Simulation summary

crystal & space group & system & functional & remark & result \\
\hline
gaseous diethyl sulfide (Et2S) & - & C atom (bonded to 3 H and C; one of 2 alike), in the isolated-molecule limit & r2SCAN on r2SCAN+rVV10 geometries & - & ground-state Bader charge of C 0.13 e; QTAIM charge of C in the presence of the core hole, including the hole's charge -1.09 e \\
Σ33 (225)[1-10] symmetric tilt grain boundary in diamond-cubic Si & - & - & DFT (r2SCAN) & - & largest interstitial void radius, measured to the nearest nucleus 2.68 Å \\
α-cristobalite SiO2(101) at a single-silanol coverage of 4.9 groups/nm² & - & etch step (*O)SiF3 + CF2(g) → SiF3-CF2-*O (CF2 inserting into the Si-O back bond; once the site has reacted with 2 HF), 1.63 nm² surface cell & HSE06-D3(BJ)//r2SCAN+rVV10 with a ωB97M-V cluster correction & r2SCAN+rVV10 missed its lab check on barriers & forward barrier from the adsorbed state 1.07 eV; transition-state energy minus the sum of the isolated reactant energies 0.74 eV; backward activation energy E_a,b 1.31 eV \\
MoSSe/WSe2 van der Waals bilayer (AbA BcB, upper layer ordered S-Mo-Se from the interface) & - & stacking sequence read from the bottom up, capital letters denote anions, lattice-matched by strain & optB86b-vdW & not checked against measurements & absolute VBM position (referenced to the vacuum above) -4.696 eV; CBM energy referenced to the top-surface vacuum level -3.960 eV \\
interstitial O2 in a-InGaZnO4 & - & charge -2, as a peroxide ion, with O bonded to Ga at 1.96 Å, Zn at 2.19 Å, Zn at 2.25 Å, In at 2.65 Å, and O bonded to Ga at 2.13 Å, In at 2.18 Å & DFT (r2SCAN) & a learned potential made the glass & r(O–O) 1.546 Å; highest local vibrational mode frequency of the defect (harmonic, frozen host) 812 cm⁻¹; ⟨q_Bader⟩ of those O atoms -0.73 e \\
bixbyite In2O3 & Ia-3 & Ti on In's site next to interstitial O, charge 0, spin 1/2, on the In site with 6 O at a mean 2.19 Å, about C1 symmetry & PBEsol on HSE06 geometries & this charge is never the stable one & N↑ − N↓ summed over all In atoms 0.00 electrons; N↑ − N↓ summed over all O atoms 1.04 electrons; N↑ − N↓ summed over all Ti atoms -0.04 electrons \\
reaction Ru(acac)2(CO)* → Ru(acac)2* + CO* on Ru(10-11) & - & acac: acetylacetonate & harmonic transition-state theory on RPBE//rev-vdW-DF2 & an earlier saddle may be higher; no saddle was found on the path & 200 °C forward rate constant, log10(k/s⁻¹) 13.0; 300 °C forward rate constant, log10(k/s⁻¹) 13.1; 400 °C forward rate constant, log10(k/s⁻¹) 13.1; log10(k_rev/s⁻¹) at 300 °C, per site at unit coverages 12.5 \\
C2H6 adsorbed on TiN(111), with a full layer of O in the places of the next N & - & coverage 1.08 per nm², intact & vdW-DF2 & not checked against measurements; an idealized termination & adsorption energy, negative when adsorption is favourable -0.21 eV \\